Computed values

Co6NiCu3 (space group P3m1), Mn substituting for Cu (site 2 of 3), 16.7% Mn by HISS => density of electronic states g(E) within roughly 0.4 eV on either side of the Fermi level 0.270 states/eV per atom, spin polarisation near the Fermi level -16.94 %, net magnetic moment of the simulation cell (spin only) 28.65 μ_B, maximum atom-resolved spin moment 4.042 μ_B
NbMo7 (space group P4/mmm), tantalum on the niobium site (Ta_Nb), site fraction 1/4 by GGA-PBEsol => density of electronic states g(E) within roughly 0.4 eV on either side of the Fermi level 0.540 states/eV per atom
Mg3Ag3Zn2 (space group P-1) by r²SCAN => density of electronic states g(E) within roughly 0.4 eV on either side of the Fermi level 0.248 states/eV per atom
Y2RhPd (space group P4/mmm), Ni substituting for Pd, 1 in 8 by r²SCAN+rVV10 => density of electronic states g(E) within roughly 0.4 eV on either side of the Fermi level 0.532 states/eV per atom
TaC (space group I4/mmm), neutral tantalum monovacancy (V_Ta), 32-atom simulation cell, -1.6% equibiaxial strain parallel to (001) by GGA-PBEsol => density of electronic states g(E) within roughly 0.4 eV on either side of the Fermi level 0.308 states/eV per atom
La6Ga2NO (space group Fm-3m), neutral lanthanum interstitial (La_i), 30-atom supercell by r²SCAN => density of electronic states g(E) within roughly 0.4 eV on either side of the Fermi level 0.666 states/eV per atom
Fe3Co5 (space group R-3m), ruthenium on the cobalt site (Ru_Co) (next to 8 Co), site fraction 1/20 by GGA-PBEsol => density of electronic states g(E) within roughly 0.4 eV on either side of the Fermi level 0.981 states/eV per atom, spin polarisation near the Fermi level -61.26 %, net magnetic moment of the simulation cell (spin only) 66.11 μ_B, maximum atom-resolved spin moment 2.750 μ_B
Ta2W2Mo (space group R-3m), hafnium on the tungsten site (Hf_W), site fraction 1/14 by GGA-PBEsol => density of electronic states g(E) within roughly 0.4 eV on either side of the Fermi level 0.632 states/eV per atom
RuIr3 (space group Pm-3m), neutral boron interstitial (B_i), 32-atom supercell by r²SCAN+SOC => density of electronic states g(E) within roughly 0.4 eV on either side of the Fermi level 0.868 states/eV per atom
Sc4InBiN2 (space group P-6m2), neutral bismuth monovacancy (V_Bi), 32-atom supercell by r²SCAN+SOC => density of electronic states g(E) within roughly 0.4 eV on either side of the Fermi level 0.489 states/eV per atom
HfTi3Br10I2 (space group Cm) by r²SCAN+D3(BJ) (remark: doubtful) => density of electronic states g(E) within roughly 0.4 eV on either side of the Fermi level 0.335 states/eV per atom, spin polarisation near the Fermi level 33.34 %, maximum atom-resolved spin moment 1.093 μ_B, energy relative to the composition-weighted average of Ti2Br5I and Hf2Br5I in their Amm2 forms -28.24 meV per atom
Sr2Zn4AlSn3 (space group C222) by MVS => density of electronic states g(E) within roughly 0.4 eV on either side of the Fermi level 0.194 states/eV per atom
VCo2Si3 (space group R3m) by AM05 => density of electronic states g(E) within roughly 0.4 eV on either side of the Fermi level 0.501 states/eV per atom
TiCo6Al5 (space group Cmmm) by HSE => density of electronic states g(E) within roughly 0.4 eV on either side of the Fermi level 0.412 states/eV per atom
ordered Cd0.5Hg0.5O (space group Pmmn) by PBEsol+D3(BJ) => density of electronic states g(E) within roughly 0.4 eV on either side of the Fermi level 0.307 states/eV per atom
TiSn2 (space group Fddd) by HSEsol => density of electronic states g(E) within roughly 0.4 eV on either side of the Fermi level 0.477 states/eV per atom
ZnGa5O8 (space group I-4m2) by DFT-LDA => density of electronic states g(E) within roughly 0.4 eV on either side of the Fermi level 0.081 states/eV per atom
CrPt2Al (space group P4/mmm) by HSE => density of electronic states g(E) within roughly 0.4 eV on either side of the Fermi level 0.336 states/eV per atom, spin polarisation near the Fermi level 35.47 %, shear modulus (VRH average) 80.74 GPa, Young's modulus E in the Hill approximation 212.4 GPa, elastic stiffness coefficient c11 284.6 GPa, elastic stiffness coefficient c12 130.9 GPa
Zr3IrGa5 (space group P31m), tin on the gallium site (Sn_Ga) (12-fold site), site fraction 1/15 by GGA-PBEsol => density of electronic states g(E) within roughly 0.4 eV on either side of the Fermi level 0.483 states/eV per atom
Hf6NiSe2 (space group P31m), neutral hydrogen interstitial (H_i), 27-atom supercell by DFT-LDA => density of electronic states g(E) within roughly 0.4 eV on either side of the Fermi level 0.614 states/eV per atom
CaLaY2C8 (space group Imma) by r²SCAN => density of electronic states g(E) within roughly 0.4 eV on either side of the Fermi level 0.220 states/eV per atom, energy relative to the composition-weighted average of LaYC4 and CaYC4 in their P4/nmm forms 0.904 meV per atom
HfPd6Zn5 (space group Cmmm), neutral Pd vacancy (next to 2 Hf, 4 Pd and 6 Zn), 36-atom cell by HSEsol => density of electronic states g(E) within roughly 0.4 eV on either side of the Fermi level 0.259 states/eV per atom
Ru5Si3 (space group Pbam), Sb substituting for Si (8-fold site), 1 in 12 by DFT-LDA => density of electronic states g(E) within roughly 0.4 eV on either side of the Fermi level 0.786 states/eV per atom
SrBiAsS6 (space group P312) by GGA-PBEsol => density of electronic states g(E) within roughly 0.4 eV on either side of the Fermi level 0.555 states/eV per atom
Zr2TiSe6 (space group C2/m) by rev-vdW-DF2 => density of electronic states g(E) within roughly 0.4 eV on either side of the Fermi level 0.251 states/eV per atom
Hf2ZrRu3Ge2Si (space group Amm2) by GGA-PBEsol => density of electronic states g(E) within roughly 0.4 eV on either side of the Fermi level 0.458 states/eV per atom
Ni6Zn2C (space group Fm-3m), aluminum on the zinc site (Al_Zn), site fraction 1/8 by r²SCAN+SOC => density of electronic states g(E) within roughly 0.4 eV on either side of the Fermi level 0.359 states/eV per atom
Sc2PdAu (space group P4/mmm), neutral scandium on the gold site (Sc_Au), 32-atom supercell by HSE => density of electronic states g(E) within roughly 0.4 eV on either side of the Fermi level 0.526 states/eV per atom
NbPtGe (space group Pnma) by r²SCAN+SOC => density of electronic states g(E) within roughly 0.4 eV on either side of the Fermi level 0.559 states/eV per atom
YbPtSb (space group F-43m), neutral Pt vacancy, 24-atom cell by r²SCAN => density of electronic states g(E) within roughly 0.4 eV on either side of the Fermi level 5.490 states/eV per atom
D03 Fe3Ga (space group Fm-3m), Si substituting for Fe (next to 8 Fe), 16.7% Si by GGA-PBEsol => density of electronic states g(E) within roughly 0.4 eV on either side of the Fermi level 0.871 states/eV per atom, spin polarisation near the Fermi level 21.17 %, net magnetic moment of the simulation cell (spin only) 2.622 μ_B, maximum atom-resolved spin moment 2.283 μ_B
Sc5P4O (space group I4) by HSE => density of electronic states g(E) within roughly 0.4 eV on either side of the Fermi level 0.166 states/eV per atom